First-principles data

formula & system & method & remark & molecular adsorption energy, E(surface + molecule) − E(surface) − E(molecule) [eV] \\
\hline
bare Ru(0001) & tetrakis(dimethylamido)hafnium adsorbed on a full inhibitor layer of benzaldehyde (bound by benzaldehyde → C7H5O* + ½ H2; 2.5 per nm²), less one molecule per cell,, 1.57 nm² cell & r2SCAN+rVV10 & not checked against measurements; the inhibitors move aside, over an unknown barrier & -0.93 \\
methylated a-SiO2 slab modeling SiOCH, bearing 2.8 Si-CH3 groups and 1.4 OH groups per nm² & tricarbonyl(1,3-cyclohexadiene)ruthenium adsorbed on a full inhibitor layer of butylphosphonic acid (bound by BuPO3H2 + OH* → PC4H10O3* + H2O; 0.7 per nm²), surface cell area 1.45 nm² & ωB97M-V//r2SCAN+rVV10 & not checked against measurements; one patch of a glass that a learned potential made; the slab may have a lower form & -0.75 \\
bare W(110) surface & MoCl5 adsorbed on a full inhibitor layer of diethyl sulfide (bound by Et2S → C2H5S* + C2H5*; 2.7 per nm²), surface cell area 1.48 nm² & r2SCAN+rVV10 & not checked against measurements; the inhibitors move aside, over an unknown barrier & -3.96 \\
bare Mo(110) surface & aniline adsorbed, surface cell area 1.12 nm² & rev-vdW-DF2//r2SCAN+rVV10 & this method missed its lab check on desorption & -3.16 \\
NH2/NH-terminated amorphous Si3N4 (4.3 NH2/nm², 4.3 NH/nm²) & H2 adsorbed on a full inhibitor layer of methanesulfonic acid (bound by MeSO3H + NH2* → CH3SO3* + NH3; 3.4 per nm²), surface cell area 1.16 nm² & HSE06-D3(BJ)//r2SCAN+rVV10 & r2SCAN+rVV10 missed its lab check on layers' densities and losses; one patch of a glass that a learned potential made; the slab has a lower form & -0.08 \\
amorphous Al2O3 with 7.2 OH/nm² & Mo(CO)6 adsorbed on a full inhibitor layer of butanoic acid (bound by nPrCOOH + OH* → C4H7O2* + H2O; 4.5 per nm²), surface cell area 1.11 nm² & rev-vdW-DF2//r2SCAN+rVV10 & not checked against measurements; one patch of a glass that a learned potential made; the slab has a lower form & -0.42 \\
bare Cu(111) surface & tricarbonyl(trimethylenemethane)ruthenium adsorbed on a full inhibitor layer of 1-octanethiol (bound by OctSH → C8H17S* + ½ H2; 6.1 per nm²), surface cell area 1.48 nm² & optB88-vdW//r2SCAN+rVV10 & not checked against measurements & -0.45 \\
clean TiN(100) & (benzene)(1,3-cyclohexadiene)ruthenium adsorbed on a full inhibitor layer of aniline (bound by aniline → C6H6N* + ½ H2; 4.5 per nm²), less one molecule per cell,, surface cell area 1.78 nm² & rev-vdW-DF2//r2SCAN+rVV10 & not checked against measurements; its electronic state is in doubt & -0.60 \\
amorphous HfO2 with 6.7 OH/nm² & trichloro(propyl)silane adsorbed, surface cell area 1.19 nm² & rev-vdW-DF2//r2SCAN+rVV10 & not checked against measurements; includes a rearrangement of the surface; one patch of a glass that a learned potential made & -0.71 \\